Simulation summary

two-layer Ta2PtS6 | r2SCAN+rVV10 (remark: this method failed a lab check: work of separation) | reversible work of separation per unit interface area 0.344 J/m²
LaS(100) [Fm-3m]/MgMoN2(10-12) [P63/mmc] interface | r2SCAN+rVV10 | minimum interfacial distance 2.47 Å | interfacial dipole shift -2.46 eV
Ba3MgTaNbO9 (space group P3m1, no. 156) | r²SCAN | theoretical density 6.89 g cm⁻³ | ΔE vs. competing phases 0 meV per atom | cohesive energy (E_coh) 6.45 eV per atom
Nb(100) [Im-3m]/BiGaO3(001) [Pcca] interface | r2SCAN+rVV10 (remark: this method failed a lab check: work of separation) | work of separation (WoS) 2.20 J/m²